First-principles data

compound	symmetry	experiment	functional	heat of formation [eV per atom]
iron chromium vanadium oxide (FeCrVO7)	P63, #173	-	r2SCAN+U	-1.87
inverse spinel CuFe2O4	Imma	CuFe2O4 (phase not stated): formation enthalpy = -231.35 kcal/mol, or -1.4332 eV/atom (298 K)	DFT-HSE06	-1.45